Simulation summary

Compound & Method & Remark & Bond dissociation energy at 0 K [eV] \\
\hline
gas-phase dissociation InH(NMe2)2 → InH(NMe2) + NMe2 & PBE0-D3(BJ)//ωB97X-D3(BJ) & not checked against measurements & 2.33 \\